First-principles data

Crystal & Space group & System & Method & Remark & Result \\
\hline
La2ZnO4 & Pnma & electrons & r2SCAN+SOC & - & S at carrier concentration 1e+21 cm⁻³ and T = 300 K -16 μV/K \\
Ti2Pt2InSb & I-42d & electrons & HSE06+SOC & - & S at carrier concentration 1e+18 cm⁻³ and T = 300 K -641 μV/K; S at carrier concentration 1e+19 cm⁻³ and T = 300 K -443 μV/K; S at carrier concentration 1e+20 cm⁻³ and T = 300 K -247 μV/K; S at carrier concentration 1e+21 cm⁻³ and T = 300 K -78 μV/K \\
ZrCuSiP & P4/nmm & holes & r2SCAN+SOC & The undoped crystal's own electrons and holes change the coefficient by 10 μV/K or more up to 10²¹ per cm³ at 300 K, up to 10²¹ at 600 K and up to 10²¹ at 900 K, and the second set's often at heavier doping and lower temperature too. Those values, of which some even have their sign reversed, hang on the overlap, and on giving electrons and holes the same relaxation time. r2SCAN can close a real gap. HSE06 gives these bands no gap & S at carrier concentration 1e+20 cm⁻³ and T = 300 K -7 μV/K \\
Mg4CdSe5 & P3m1 & holes & HSE06+SOC & - & S at carrier concentration 1e+18 cm⁻³ and T = 300 K 382 μV/K; S at carrier concentration 1e+19 cm⁻³ and T = 300 K 189 μV/K; S at carrier concentration 1e+20 cm⁻³ and T = 300 K 76 μV/K; S at carrier concentration 1e+21 cm⁻³ and T = 300 K 26 μV/K \\
Ag8Te3Se & P1 & holes & r2SCAN+SOC & The undoped crystal's own electrons and holes change the coefficient by 10 μV/K or more up to 10¹⁹ per cm³ at 600 K and up to 10²⁰ at 900 K, and the second set's often at heavier doping and lower temperature too. Those values, of which some even have their sign reversed, hang on the gap, and on giving electrons and holes the same relaxation time. r2SCAN usually makes a gap too narrow. HSE06 gives these bands a gap of 0.56 eV & S at carrier concentration 1e+21 cm⁻³ and T = 300 K 39 μV/K \\
Sr6SnO8 & Fm-3m & holes & HSE06+SOC & - & S at carrier concentration 1e+18 cm⁻³ and T = 300 K 716 μV/K; S at carrier concentration 1e+19 cm⁻³ and T = 300 K 517 μV/K; S at carrier concentration 1e+20 cm⁻³ and T = 300 K 319 μV/K; S at carrier concentration 1e+21 cm⁻³ and T = 300 K 129 μV/K \\
anticotunnite dicesium sulfide & - & conduction-band electrons & HSE06+SOC & - & S at carrier concentration 1e+18 cm⁻³ and T = 300 K -346 μV/K; S at carrier concentration 1e+19 cm⁻³ and T = 300 K -162 μV/K; S at carrier concentration 1e+20 cm⁻³ and T = 300 K -47 μV/K \\
BiSb3Te3S3 & Cm & holes & r2SCAN+SOC & The undoped crystal's own electrons and holes change the coefficient by 10 μV/K or more up to 10¹⁸ per cm³ at 300 K, up to 10¹⁹ at 600 K and up to 10¹⁹ at 900 K, and the second set's often at heavier doping and lower temperature too. Those values hang on the gap, and on giving electrons and holes the same relaxation time. r2SCAN usually makes a gap too narrow. HSE06 gives these bands a gap of 0.27 eV & S at carrier concentration 1e+21 cm⁻³ and T = 300 K 40 μV/K \\
27R-SiC & R3m & electrons & r2SCAN+SOC & - & S at carrier concentration 1e+18 cm⁻³ and T = 300 K -485 μV/K; S at carrier concentration 1e+19 cm⁻³ and T = 300 K -290 μV/K; S at carrier concentration 1e+20 cm⁻³ and T = 300 K -113 μV/K; S at carrier concentration 1e+21 cm⁻³ and T = 300 K -31 μV/K \\
TlBa2(OH)7 & C2/c & holes & r2SCAN+SOC & The holes are so heavy that they may hop rather than move in bands, which the calculation assumes & S at carrier concentration 1e+21 cm⁻³ and T = 300 K 130 μV/K \\
AgIn3As2S2 & P-4m2 & holes & HSE06+SOC & - & S at carrier concentration 1e+18 cm⁻³ and T = 300 K 460 μV/K; S at carrier concentration 1e+19 cm⁻³ and T = 300 K 280 μV/K; S at carrier concentration 1e+20 cm⁻³ and T = 300 K 139 μV/K; S at carrier concentration 1e+21 cm⁻³ and T = 300 K 47 μV/K \\
Sb2Te5 & C2/m & holes & HSE06+SOC & - & S at carrier concentration 1e+21 cm⁻³ and T = 300 K 26 μV/K \\